Simulation summary

At the PBEsol level, In$_4$N$_3$As [Pmm2, no. 25] (at 20 GPa) shows a density of states within about 0.2 eV of the Fermi level of 0.099 states/eV per atom. According to PBEsol+D3, AsSbSeTe2 [Imm2] has a density of states within about 0.2 eV of the Fermi level of 0.600 states/eV per atom. According to PBE, RuIr [P$\bar{6}$m2, no. 187] (+1% biaxial strain in the (10-10) plane) has a density of states within about 0.2 eV of the Fermi level of 0.964 states/eV per atom, a mean Fermi velocity of 5.208 10⁵ m/s, an energy relative to the unstrained cell of 5.847 meV/atom and a mean in-plane stress, positive in tension of 6.603 GPa. According to PBE, WTi$_4$C$_5$ [R$\bar{3}$m, no. 166] (-2.25% biaxial strain in the (0001) plane) has a density of states within about 0.2 eV of the Fermi level of 0.208 states/eV per atom, an energy relative to the unstrained cell of 19.83 meV/atom and a mean in-plane stress, positive in tension of -14.52 GPa. At the LDA level, WIrCoNi [Pmmm] shows a density of states within about 0.2 eV of the Fermi level of 0.710 states/eV per atom and a mean Fermi velocity of 2.636 10⁵ m/s. According to PBE, L12 Ag$_3$In (+2% uniaxial strain along [001]) (remark: doubtful) has a density of states within about 0.2 eV of the Fermi level of 0.308 states/eV per atom. According to LDA (VWN), B2 CoAl [Pm$\bar{3}$m, no. 221] (at 6 GPa) has a density of states within about 0.2 eV of the Fermi level of 0.387 states/eV per atom and a mean Fermi velocity of 3.083 10⁵ m/s. At the r²SCAN level, RuNiAl2 [P4/mmm] (-1.5% uniaxial strain along [100], other dimensions held) shows a density of states within about 0.2 eV of the Fermi level of 0.330 states/eV per atom and a mean Fermi velocity of 5.578 10⁵ m/s. At the r²SCAN level, delta′-NbN shows a density of states within about 0.2 eV of the Fermi level of 0.175 states/eV per atom, a mean Fermi velocity of 4.579 10⁵ m/s, a shear modulus (Hill average) of 212.4 GPa, a Young's modulus (Hill average) of 526.0 GPa, an elastic constant C11 of 617.9 GPa and an elastic constant C12 of 225.8 GPa. Experimentally, NbN (phase not stated) has a shear modulus of 156 GPa (isotropic average). Experimentally, NbN (ε, hexagonal, P63/mmc) has a Young's modulus of 480 GPa. According to PBE, AgCu2Co [P-6m2] (on the lattice of AgCu2Al) has a density of states within about 0.2 eV of the Fermi level of 0.746 states/eV per atom, a mean Fermi velocity of 3.890 10⁵ m/s, a spin polarisation near the Fermi level of -54.55 % and a largest spin moment on one atom of 1.746 μB. According to PBEsol, BaSrV$_2$O$_6$ [P$\bar{6}$m2, no. 187] (remark: doubtful) has a density of states within about 0.2 eV of the Fermi level of 0.456 states/eV per atom and a spin polarisation near the Fermi level of 74.15 %. According to RPBE, NaTi$_2$CAs [P4mm, no. 99] (-1.2% uniaxial strain along [100]) (remark: doubtful) has a density of states within about 0.2 eV of the Fermi level of 0.448 states/eV per atom. At the rev-vdW-DF2 level, InPbTe [R-3m] (at 3 GPa) shows a density of states within about 0.2 eV of the Fermi level of 0.211 states/eV per atom. At the PBE level, hcp Hf [P6$_3$/mmc, no. 194] shows a density of states within about 0.2 eV of the Fermi level of 0.801 states/eV per atom. At the PBE level, Os6Al2C [P4/mmm] shows a density of states within about 0.2 eV of the Fermi level of 1.007 states/eV per atom. According to AM05, NbSbBr [P3m1, no. 156] (-1% biaxial strain in the (0001) plane) has a density of states within about 0.2 eV of the Fermi level of 0.593 states/eV per atom and a mean Fermi velocity of 3.930 10⁵ m/s. At the r²SCAN level, Pt$_3$PdGeSi$_3$ [Pm, no. 6] shows a density of states within about 0.2 eV of the Fermi level of 0.234 states/eV per atom. According to PBE, L10 AuAg [P4/mmm, no. 123] (+1% biaxial strain in the (100) plane) has a density of states within about 0.2 eV of the Fermi level of 0.252 states/eV per atom, a mean Fermi velocity of 11.38 10⁵ m/s, an energy relative to the unstrained cell of 1.970 meV/atom and a mean in-plane stress, positive in tension of 1.814 GPa. At the rSCAN level, RhCuAl4 [I422] (-2% uniaxial strain along [110]) shows a density of states within about 0.2 eV of the Fermi level of 0.361 states/eV per atom. According to PBEsol, NiRu [P4/mmm, no. 123] (on the lattice of NiFe) has a density of states within about 0.2 eV of the Fermi level of 1.166 states/eV per atom, a shear modulus (Hill average) of 187.2 GPa, a Young's modulus (Hill average) of 493.3 GPa, an elastic constant C11 of 683.7 GPa, an elastic constant C12 of 325.8 GPa and an elastic constant C13 of 370.8 GPa. According to PBE, HfTiN2 [Pmmn] (+1.5% biaxial strain in the (001) plane) has a density of states within about 0.2 eV of the Fermi level of 0.385 states/eV per atom, an energy relative to the unstrained cell of 7.962 meV/atom and a mean in-plane stress, positive in tension of 7.775 GPa. According to PBEsol, Pt2Mo-type VNi$_2$ (-3% uniaxial strain along [010], other dimensions held) has a density of states within about 0.2 eV of the Fermi level of 0.818 states/eV per atom, a mean Fermi velocity of 3.506 10⁵ m/s, an energy relative to the unstrained cell of 11.01 meV/atom and a uniaxial stress, positive in tension of -10.41 GPa. According to revPBE, MnWB$_2$ [Amm2, no. 38] has a density of states within about 0.2 eV of the Fermi level of 0.408 states/eV per atom, a mean Fermi velocity of 4.210 10⁵ m/s, a spin polarisation near the Fermi level of -9.57 % and a largest spin moment on one atom of 1.965 μB. According to PBEsol, ThCr2Si2-type BaRu$_2$As$_2$ has a density of states within about 0.2 eV of the Fermi level of 0.342 states/eV per atom, a Drude plasma energy (mean over directions) of 3.023 eV, a Drude plasma energy (in the basal plane) of 3.197 eV, a Drude plasma energy (along c) of 2.641 eV, a resistivity times mean free path, ρλ (mean over directions) of 26.24 10⁻¹⁶ Ω m² and a resistivity times mean free path, ρλ (in the basal plane) of 24.40 10⁻¹⁶ Ω m². According to PBEsol, elpasolite Rb$_2$KVF$_6$ has a density of states within about 0.2 eV of the Fermi level of 0.755 states/eV per atom and a spin polarisation near the Fermi level of 100 %. According to PBEsol, Pb$_2$SrIrO$_6$ [Fm$\bar{3}$m, no. 225] has a density of states within about 0.2 eV of the Fermi level of 0.568 states/eV per atom. According to PBEsol, TaFeB [P$\bar{6}$2m, no. 189] has a density of states within about 0.2 eV of the Fermi level of 0.611 states/eV per atom. At the PBEsol level, NbW$_2$ [I4/mmm, no. 139] (-0.8% biaxial strain in the (001) plane) shows a density of states within about 0.2 eV of the Fermi level of 0.413 states/eV per atom. According to PBEsol, Pb$_2$HfTaO$_6$ [P4/mmm, no. 123] (-0.5% biaxial strain in the (001) plane) has a density of states within about 0.2 eV of the Fermi level of 0.327 states/eV per atom, an energy relative to the unstrained cell of 1.051 meV/atom and a mean in-plane stress, positive in tension of -2.096 GPa. At the PBEsol level, Li$_2$NiAlO$_4$ [C2/m, no. 12] shows a density of states within about 0.2 eV of the Fermi level of 0.249 states/eV per atom, a spin polarisation near the Fermi level of 99.91 % and a largest spin moment on one atom of 0.735 μB. According to PBEsol, Li$_2$Si [R$\bar{3}$m, no. 166] (-2% uniaxial strain along [0001]) has a density of states within about 0.2 eV of the Fermi level of 0.189 states/eV per atom, an energy relative to the unstrained cell of 2.080 meV/atom and a uniaxial stress, positive in tension of -2.117 GPa. At the PBE level, Ti3Co2NiSi3 [Amm2] (+3% uniaxial strain along [100], other dimensions held) shows a density of states within about 0.2 eV of the Fermi level of 0.724 states/eV per atom.